First-principles data

| formula | symmetry | system | method | mean outward shift of the defect site's first shell of neighbours [Å] | largest shift of a host atom [Å] |
|---|---|---|---|---|---|
| trigonal AlInSb2 | P3m1 | neutral V_In, 36-atom supercell | DFT-PBEsol | -0.470 | 0.528 |
| Li7Sn2 | Cmmm | neutral Li vacancy (site 1 of 6), 36-atom cell | DFT-PBEsol | -0.191 | 0.319 |
| monoclinic Mo2W2SeS7 | Cm | neutral V_S (site 1 of 7), 24-atom supercell | PBE+D3(BJ) | -0.045 | 0.069 |
| rhombohedral TaTiC2 | R-3m | neutral V_Ti, 28-atom supercell | DFT-PBEsol | 0.061 | 0.079 |
| monoclinic NbTaO5 | P2/m | neutral V_O (site 1 of 6), 28-atom supercell | DFT-PBEsol | 0.074 | 0.404 |
| tetragonal ZrHfSi2O8 | I-4m2 | neutral V_O (site 2 of 2), 36-atom supercell | DFT-PBE | -0.210 | 0.217 |
| ScIn3O6 | R3 | neutral In vacancy (site 1 of 3), 30-atom cell | DFT-PBE | 0.249 | 0.319 |
| Ta6C2N | P312 | neutral C vacancy (site 2 of 2), 27-atom cell | DFT-PBE | 0.010 | 0.034 |
| CaPbMo2O8 | I-4 | neutral O vacancy (site 2 of 2), 24-atom cell | DFT (r2SCAN) | 0.023 | 0.277 |
| trigonal Ga4Te3S | P3m1 | neutral V_Ga (site 1 of 4), 32-atom supercell at -2% (0001) epitaxial strain | PBE+D3(BJ) | -0.564 | 1.153 |
| orthorhombic WB4 | Immm | neutral V_B, 40-atom supercell | DFT-PBEsol | 0.067 | 0.202 |
| tetragonal K2BrCl | P4/mmm | neutral V_K (next to 2 Br and 4 Cl), 32-atom supercell | DFT-PBEsol | 0.134 | 0.188 |